Ti2AlN [P63/mmc], Ga migration by the interstitial mechanism; r2SCAN; transition-state gallium magnetic moment: 0 μ_B; defect relaxation volume in the saddle-point configuration: 11.4 Å3; shortest Ga-Al interatomic distance at the saddle point: 2.30 Å; shortest Ga-Ti interatomic distance at the saddle point: 2.60 Å